Calculated properties

Formula & Symmetry & Theory & Number of 4d electrons per yttrium atom in filled states & Barycentre of the filled part of the Y 4d band referenced to the Fermi energy [eV] & Number of 3d electrons per cobalt atom in filled states & Barycentre of the filled part of the Co 3d band referenced to the Fermi energy [eV] & Number of 5s electrons per indium atom in filled states & Barycentre of the filled part of the In 5s band referenced to the Fermi energy [eV] \\
\hline
InCo$_2$Y$_2$ & C2/c & r2SCAN & 2.1 & -1.82 & 7.9 & -1.89 & 1.2 & -6.02 \\